| formula | space group | method | result |
|---|---|---|---|
| Ca10Si3O12(SO4)3F2 | P-6 | r2SCAN shifted to the HSE06 gap | refractive index at 589 nm (across c) 1.67; refractive index at 589 nm (along c) 1.68 |
| CH6N2 | No. 14 | r2SCAN+rVV10 shifted to the HSE06 gap | refractive index at 589 nm (at 8° from c) 1.57; refractive index at 589 nm (along b) 1.58; refractive index at 589 nm (nearly perpendicular to the bc plane) 1.59 |
| Ac2SiBr2 | No. 164 | r2SCAN+rVV10 shifted to the HSE06 gap | refractive index at 589 nm (across c) 2.25; refractive index at 589 nm (along c) 3.10 |
| barium strontium gold nitride (BaSrAuN) | No. 63 | r2SCAN shifted to the HSE06 gap+SOC | refractive index at 589 nm (along a) 2.06; refractive index at 589 nm (along b) 3.30; refractive index at 589 nm (along c) 2.69 |
| sodium protactinium uranium selenide (Na2PaU2Se6) | No. 12 | r2SCAN+rVV10 shifted to the HSE06 gap | refractive index at 589 nm (along b) 1.96; refractive index at 589 nm (at 7° from a) 2.06; refractive index at 589 nm (nearly perpendicular to the ab plane) 2.33 |
| manganese(III) arsenate (MnAsO4) | No. 65 | r2SCAN+U shifted to the HSE06 gap | refractive index at 589 nm (along a) 2.18; refractive index at 589 nm (along b) 1.99; refractive index at 589 nm (along c) 2.28 |
| KPb2SbCl8 | No. 10 | r2SCAN shifted to the HSE06 gap+SOC | refractive index at 589 nm (at 36° from c) 2.14; refractive index at 589 nm (along b) 2.14; refractive index at 589 nm (at 37° from a) 2.22 |
| YTaPd2Sn2 intermetallic | No. 31 | r2SCAN shifted to the HSE06 gap | refractive index at 589 nm (along a) 5.24; refractive index at 589 nm (along b) 5.17; refractive index at 589 nm (along c) 4.76 |
| MgFe3Cr2V(PO4)6 | P1 | r2SCAN+U shifted to the HSE06 gap | refractive index at 589 nm (at 48° from c) 1.54; refractive index at 589 nm (at 24° from a) 1.76; refractive index at 589 nm (at 42° from b) 1.79 |
| lanthanum bismuth sulfide (LaBiS3) | No. 11 | r2SCAN+rVV10 shifted to the HSE06 gap | refractive index at 589 nm (along b) 3.43; refractive index at 589 nm (at 35° from a) 3.45; refractive index at 589 nm (at 47° from c) 3.56 |
| CsTiP2S8 | No. 9 | r2SCAN+rVV10 shifted to the HSE06 gap | refractive index at 589 nm (along b) 2.42; refractive index at 589 nm (along c) 2.49; refractive index at 589 nm (perpendicular to the bc plane) 2.58 |
| zinc manganese oxide (Zn2Mn3O8) | No. 186 | r2SCAN+U shifted to the HSE06 gap | refractive index at 589 nm (across c) 2.59; refractive index at 589 nm (along c) 2.36 |